Calculated properties

Compound & Space group & Functional & Volume at 300 K with vibrations by r2SCAN [Å³ per atom] \\
\hline
TaNi₄Al₃ & R-3m, #166 & r2SCAN, at 300 K with vibrations & 12.63 \\
MnPd₄ & Cmmm, #65 & r2SCAN, at 300 K with vibrations & 15.05 \\